Calculated properties

Ir<sub>3</sub>Ni<sub>3</sub>Ge<sub>2</sub>Si<sub>2</sub> in Cm was studied in r2SCAN, where its electronic density of states near the Fermi level (within about 0.2 eV) equals 0.560 states/eV per atom.